DFT results

| Compound | Space group | Case | Functional | Result | measured |
|---|---|---|---|---|---|
| 3C-SiC | F-43m | temperature: 300 | r2SCAN | lattice thermal conductivity along the most conductive direction at 300 K (BTE, r2SCAN) 491.76 W/m-K; directionally averaged lattice thermal conductivity κ_l at 300 K for a monoisotopic composition (Peierls–Boltzmann equation, r2SCAN) 572.00 W/m-K; τ_4ph⁻¹/τ_tot⁻¹ for heat-carrying modes (r2SCAN-BTE, T = 300 K) 1.3 %; MFP below which phonons contribute 50% of κ_lat at 300 K (r²SCAN, BTE) 516.5 nm; r2SCAN-BTE κ_l ∥ a at 300 K 491.76 W/m-K; lattice contribution to the thermal conductivity along b at 300 K (Boltzmann transport, r2SCAN meta-GGA) 491.76 W/m-K | thermal conductivity = 4.9 W/(cm K), or 490 W/(m K) (β) |
| GeHg2Te4 | I-4, No. 82 | temperature: 600, bands: hse06, carriers: holes, doping: 19 | strained cells' stresses (r2SCAN+rVV10) | input longitudinal modulus for the AMSET calculation 54 GPa | - |